Calculated properties

Task: estimate the PBEsol ΔSCF on r2SCAN+rVV10 geometries result for a Cl atom (bonded to Hf, and to 2 Ru of the surface) of intact adsorbed HfCl4 on 0.25 ML O(hcp)/Ru(0001)-(2×2) (adsorbed at a surface density of 0.99 × 10¹⁴ per cm²) (remark: not checked against measurements).
Answer: chemical shift of the chlorine 2p3/2 binding energy relative to chlorine bonded to hafnium in HfCl4 vapour, corrected by adding the work function of the adsorbate-free surface -2.00 eV

Q: What does RPBE//rev-vdW-DF2 give for MoOBr3 adsorbed on tetragonal MoSi2(110) with mixed Mo/Si termination (remark: the same calculation in rev-vdW-DF2 missed its lab check on binding energies)?
A: The harmonic-oscillator adsorption free energy at 10 Pa, 200 °C is -1.43 eV, the harmonic-oscillator adsorption free energy at 10 Pa, 300 °C is -1.11 eV and the harmonic-oscillator adsorption free energy at 10 Pa, 400 °C is -0.80 eV.

Task: estimate the r2SCAN+rVV10 result for the reaction O-H* + MoO2Cl2 → O-MoO2Cl* + HCl (first ligand exchange) on TiN(111), with a full layer of O in the places of the next N, and H on one O in three (0.93 nm² cell) (remark: not checked against measurements; the path was followed in a higher electronic state).
Answer: E_ads before reaction (negative = bound) -1.23 eV

Task: estimate the RPBE//r2SCAN+rVV10 result for the etch reaction AlF3(s) + CH3SH(g) → AlF2(SCH3)(g) + HF(g) of crystalline AlF3 (R-3c) (remark: only r2SCAN+rVV10 has a lab check's verdict).
Answer: energy change of the overall reaction per etched atom 2.49 eV

Q: What does RPBE//r2SCAN+rVV10 give for the etch step (*Si)3SiF + HF(g) + NH3(g) → (*Si)2SiF2 + *SiH + NH3(g) (HF breaking the Si-Si back bond, with NH3 as the proton's relay) on Si(111) with a full layer of H, one on each top Si atom (1.15 nm^2 surface supercell) (remark: not checked against measurements)?
A: The E_ads of both molecules together before reaction (negative if bound) is -0.50 eV, the energy of reaction between the separated reactants and the separated products is -0.04 eV, the energy of reaction from the isolated reactants to the adsorbed products, without desorption is 0.26 eV and the desorption energy (E_des) of the gas-phase product is -0.30 eV.

Task: estimate the RPBE on rescaled r2SCAN geometries result for the bound B–vacancy pair, with the vacancy on the C site, in TaC (Fm-3m, #225) (remark: not checked against measurements).
Answer: log10 of the vacancy-to-host-atom ratio at which half of the boron is trapped at 100 °C -55.9, log10 of the vacancy-to-host-atom ratio at which half of the boron is trapped at 400 °C -30.7 and log10 of the vacancy-to-host-atom ratio at which half of the boron is trapped at 800 °C -19.1

Q: What does PBEsol give for the band of the scissor of NH2 bonded to Si (4 modes per cell) at the reacting site after the step N-H* + HfCl4 → N-HfCl3* + HCl on α-cristobalite SiO2(101) with a surface NH2 density of 4.9 nm⁻² (supercell cross-section 1.6 nm²) (remark: not checked against measurements; one of several forms of this termination; the product may have lower forms)?
A: The infrared band strength per cell for out-of-plane polarisation is 89 km/mol.

Task: estimate the r²SCAN result for an O atom (of a hydroxyl; neighbours In at 2.06 Å (which has 6 O), In at 2.17 Å (6 O); H at 0.985 Å; 0.98 Å from the defect) at interstitial H (charge -1; as a hydroxyl; nearest metals In at 2.5 Å, In at 2.6 Å, In at 2.6 Å, Ga at 2.9 Å and In at 3.0 Å) in amorphous indium gallium zinc oxide with an atomic ratio of In:Ga:Zn = 1:2:1 (remark: such values missed their lab check; a learned potential made the glass; it may ionize in a larger cell; metals trap two of the electrons, and in HSE06 such forms are almost never as stable as charge +1; includes a lasting rearrangement of the glass; the sign means little, as η is near 1).
Answer: ¹⁷O C_Q 5.78 MHz and quadrupole asymmetry parameter η 0.87

Q: What does r²SCAN give for a Zn atom (with a share of the trapped electrons; neighbours O at 1.96, 2.03 and 2.05 Å; nearest metal In at 2.67 Å; 1.94 Å from the defect) at an O vacancy holding one H (charge -1; as H on metal; the missing O was bonded to 1 In, 1 Ga and 1 Zn; nearest metals In at 1.8 Å, Zn at 1.9 Å, Ga at 2.1 Å, In at 2.7 Å and In at 3.5 Å) in amorphous InGaZnO4 (remark: a learned potential made the glass; it may ionize in a larger cell; metals trap two of the electrons, and in HSE06 such forms are almost never as stable as charge +1)?
A: The s-electron gain inside the atomic sphere vs. the same atom with no defect is 0.06.

Task: estimate the LAK on r2SCAN geometries result for an In atom (bonded to 6 O at 2.14 to 2.26 Å) (the higher in coupling of 2 such) in amorphous indium gallium zinc oxide with an atomic ratio of In:Ga:Zn = 2:1:1 (sample 3, generated by quenching, no defect introduced) (remark: such values missed their lab check, which had only other elements; a learned potential made the glass).
Answer: ¹¹⁵In quadrupole coupling C_Q (eQV_zz/h) 162 MHz

Task: estimate the r²SCAN result for CsCl-type NiAl(100) (Al-term.) + 1 Cl(ads) per cell (lateral cell area of 131 Å²) (remark: not checked against measurements).
Answer: fraction of reflected electrons with conserved in-plane wavevector 0.95 and interband reflection probability of electrons 0.01

Task: estimate the r2SCAN+rVV10 result for BH3 on fluorinated monoclinic HfO2(-111) with 18.3 F/nm² (not dissociated, surface concentration 0.76E14 cm-2) (remark: the surface is metastable, as it has a lower form).
Answer: surface deformation energy 0.58 eV, deformation energy of the adsorbate 0.67 eV, adsorbate-slab interaction energy, excluding deformation energies -2.07 eV, nonlocal dispersion contribution to the adsorption energy -0.19 eV, change in zero-point energy upon adsorption 0.16 eV and highest adsorbate harmonic frequency 2675 1/cm